At the r2SCAN shifted to the HSE06 gap level, Li2InAlF6 (space group Imm2) shows a refractive index n (λ → ∞) of 1.58, an optical dielectric constant of 2.51, an index of refraction n for 589 nm light of 1.62, a birefringence in the long-wavelength limit of 0.008, a birefringence at 589 nm of 0.015 and an Abbe no. of 27. According to r2SCAN+rVV10, InSb₂S₄Cl (space group C2/m, no. 12) has a number of 3p electrons per sulfur atom in filled states of 4.6, a S 3p-band center vs. VBM (occupied states) of -2.46 eV, a number of 3p electrons per chlorine atom in filled states of 5.5 and a Cl 3p-band center vs. VBM (occupied states) of -2.86 eV. According to r²SCAN, ErSi2 (space group I41/amd) has an unscreened Drude plasma frequency ħω_p of 5.31 eV, a minimum unscreened plasma energy over polarizations of 4.49 eV, a position of the lowest plasmon resonance of 16.13 eV, a plasmonic FOM (−Re ε/Im ε) at 633 nm of 0.37, a solar-weighted absorptance of an optically thick sample of 34 % and a luminous transmittance T_lum for a 10 nm thin film of 19 %. According to r2SCAN+rVV10, AuBrF₂ (space group Pnna, no. 52) has a V/N of 18.6 Å³/atom. According to r2SCAN+rVV10 shifted to the HSE06 gap, Fr2AgCl4 (space group P4/mmm) has a calculated offset of the absorption onset above the band gap of 0.02 eV, an energy at which direct absorption first reaches 10 per micrometre of 1.73 eV, an absorption coefficient at 589 nm from direct transitions of 0.00 per μm and a maximum theoretical PV efficiency for a 0.5-micrometer-thick absorber (direct absorption only) of 6.9 %. At the r²SCAN level, BaPd₃As₂ (space group C2/m, no. 12) shows a number of 4p electrons per arsenic atom in filled states of 3.8 and an arsenic 4p band centre (filled states only, Fermi level at zero) of -3.73 eV. According to r²SCAN, CrMnIr4Ga2 (space group P4/mmm) has a V/N of 13.8 Å³/atom. According to r²SCAN, TiV₄Mo₃ (space group P4/mmm, no. 123) has an E_f of -0.07 eV per atom. According to HSE06, SrCuO₂I (space group Cmcm, no. 63) has a calculated min. direct gap of 0.96 eV, a calculated band gap with SOC of 0.86 eV and a calculated minimum direct band gap with spin-orbit coupling of 0.91 eV. At the r2SCAN+rVV10 level, CsMnZrSe₃ (space group Cmcm, no. 63) shows a V/N of 27.4 Å³/atom. According to r2SCAN+U, iron phosphate (space group I4̄, no. 82) has an in-plane (ab) electron effective mass of 11 m_0. At the r²SCAN level, YScGa4 (space group F-43m) shows a V/N of 18.3 Å³/atom.